First-principles data

Within rev-vdW-DF2//r²SCAN+rVV10, the etch step (*N)2(*NH)Si(OH) + HCOOH(g) → (*N)(*NH)Si(OCHO)(OH) + *NH (HCOOH breaking the Si-N back bond (to *N)) on β-Si3N4(0001) with 6.0 NH2 and 6.0 NH per nm² (1.50 nm² cell) (remark: r2SCAN+rVV10 missed its lab check on barriers; a higher saddle may lie on the way) is found to have an activation energy from the adsorbed state of 1.73 eV, an E(TS) − E(separated reactants) of 1.07 eV, an energy barrier for the reverse reaction, starting from an intermediate of 0.16 eV and an overall E_a (max. rise from any state to a later state) of 1.86 eV.
Within rev-vdW-DF2//r²SCAN+rVV10, ZrCl4 on amorphous HfO2 with fluorine at 6.7 per nm² (molecular adsorption, coverage 0.84 nm⁻²) (remark: not checked against measurements; one small patch, and a learned potential made the glass; the surface is metastable, as it has a lower form; a bond of the surface opens) is found to have an adsorption energy, defined as E(adsorbate/surface) − E(surface) − E(free adsorbate) of -1.75 eV.
Within r²SCAN on HSE06 geometries, N on O's site in alpha-Al2O3 (R-3c) (charge +2, spin 1/2, about C1 symmetry, nucleus: O with 4 Al at 1.85 to 2.01 Å, 2.41 Å from the atom with the most spin) (remark: in a test radical the isotropic part was over 25% off the all-electron value) is found to have an a_iso(¹⁷O) of -19.0 MHz and a ¹⁷O dipolar hyperfine coupling T (A∥ = a_iso + 2T) of -16.1 MHz.
Within DFT-r2SCAN, an Y atom occupying a Si lattice site (YSi) in alpha-quartz SiO2 is found to have a r_min(Y–O), charge state q = +1 of 2.01 Å, an Y off-site displacement, q = +1 of 1.57 Å, a r_min(Y–O), charge state q = 0 of 2.03 Å, an Y off-site displacement, q = 0 of 1.18 Å, a r_min(Y–O), charge state q = -1 of 2.07 Å and an Y off-site displacement, q = -1 of 0.25 Å.
Within transition-state theory on r²SCAN+rVV10, the etch step (*Si)SiF3 → *SiF + SiF2(g) (SiF2 leaving) on Si(111) terminated with one H per outermost Si atom (in-plane supercell area: 1.15 nm2) (remark: this method missed its lab check on barriers; the products lie above the transition state) is found to have a log10 of the rate coefficient for barrier crossing in s⁻¹ at 25 °C of -24.4, a log10 of the rate coefficient for barrier crossing in s⁻¹ at 250 °C of -8.2 and a log10 of the rate coefficient for barrier crossing in s⁻¹ at 600 °C of 0.4.
aqueous [Ta(C2H4NO2)(OH)4] (octahedral, singlet, ligand bound by 1 O on N and 1 carbonyl O, protonated at amide N; ligand, in any protonation state: acetohydroxamate) was studied in ωB97M-V/SMD//B3LYP-D4 with 12 explicit outer waters, where its intrinsic atomic orbital charge summed over the explicit outer waters equals 0.03 e.
A Hf atom (bonded to 7 O at 2.08 to 2.28 Å; 5.4 Å into the monoclinic HfO2(001) from the electrode's outer plane) in a stack of monoclinic HfO2(001) between TiN(111) electrodes was studied in DFT-r2SCAN (remark: one small model of the interface), where its q_Bader(Hf) in the ground state equals 2.73 e.
Within r²SCAN+rVV10, perovskite-type LaLuO3 (0% biaxial strain in the (001) film plane, Pnma symmetry, axes of the pseudocubic cell with a ≤ b) (remark: not checked against measurements; from finite fields, so perhaps 2-3% low) is found to have a clamped-ion permittivity ε_∞,a of 4.32, an ε_∞ (E ∥ b) of 4.14 and a clamped-ion dielectric constant in the c direction of 4.32.
Within r²SCAN+rVV10, a freestanding Hf0.5Zr0.5O2 membrane with (011) faces and 7 cation layers, derived from the polar oIII polymorph (Pca2_1) (clean slab, c as the polar axis, Hf layers alternating with Zr layers) (remark: not checked against measurements; it may have no barrier to the lower form; only metastable) is found to have an average Bader charge on the cations of cation plane 7, counting from the surface with positive polarization charge of 2.61 e.
Within r²SCAN ΔSCF on r²SCAN+rVV10 geometries, a C atom (in C2H5S; bonded to 2 H, C and S) of the adsorbed product of the step EtSH → SEt* + H* (EtSH dissociates at a bond to H) on clean (110) surface of tungsten (surface coverage 0.88 nm⁻²) (remark: its lab check passed, but had no case like this; the product may have lower forms) is found to have an E_B(C 1s) (E_F = 0, calibrated to one experimental line) of 284.93 eV.
Within RPBE, clean Si-Co-Si trilayer-terminated CoSi2(111) with adsorbed H2S (molecular adsorption, coverage 0.91 nm⁻²) (remark: at best metastable, as a reacted form is lower in r2SCAN+rVV10) is found to have a shortest bond from adsorbate S to surface Co of 2.28 Å.
gaseous Ni(CO)(PMe3)⁺ (doublet, cation of: carbonyl(trimethylphosphine)nickel) was studied in ωB97X-D3(BJ), where its centre-to-ligand Ni–C distance equals 1.922 Å, its R_Ni–P equals 2.270 Å and its C–Ni–P angle equals 180 degrees.